Computed values

## orthorhombic Ba₂MnSe₄ (Fmmm, #69)
HSE results
remark: not the ground state
largest atomic spin magnetic moment: 3.842 Bohr magnetons

## orthorhombic Cl₃CrFTl₂ (Immm, #71)
HISS results
largest atomic spin magnetic moment: 3.334 Bohr magnetons

## tetragonal GdHS (P4/nmm, #129), at 4 gigapascals
r2SCAN+SOC results
largest atomic spin magnetic moment: 6.736 Bohr magnetons
largest orbital moment magnitude on any atom: 0.006 Bohr magnetons

## trigonal ClEu₂H₃ (P3̄m1, #164), +0.8% equibiaxial strain in (0001)
PBEsol+SOC results
largest atomic spin magnetic moment: 6.585 Bohr magnetons
largest orbital moment magnitude on any atom: 0.113 Bohr magnetons

## PbFe4As10O22 (P-1), +0.5% biaxial strain in the (001) plane
DFT-LDA results
remark: not the ground state
largest atomic spin magnetic moment: 4.136 Bohr magnetons

## cubic CsF₆Rb₂Ru (Fm3̄m, #225)
HSE03 results
largest atomic spin magnetic moment: 0.872 Bohr magnetons

## HfVF6 (Fm-3m)
TPSS results
largest atomic spin magnetic moment: 2.639 Bohr magnetons

## NpF3 (P63/m)
HSE results
largest atomic spin magnetic moment: 3.522 Bohr magnetons

## cubic F₂Ni (Pa3̄, #205), using the PdF₂ cell parameters
GGA-PBEsol results
largest atomic spin magnetic moment: 1.708 Bohr magnetons
expt.: unstrained F2Ni (rutile, P42/mnm): ordered moment = 2 μB (for Ni)

## monoclinic Se₄Ti₃ (C2/m, #12), at 6 gigapascals
HSE results
remark: doubtful: a missing or small moment may come from starting with too little spin, or none
largest atomic spin magnetic moment: 0.005 Bohr magnetons

## orthorhombic CaNiO₂ (Pmmn, #59), at 2 gigapascals
AM05 results
largest atomic spin magnetic moment: 1.423 Bohr magnetons

## orthorhombic Ag₂CuF₄ (Cmce, #64), under biaxial strain of +1% in the (001) plane, other dimensions fixed
SCAN results
largest atomic spin magnetic moment: 0.742 Bohr magnetons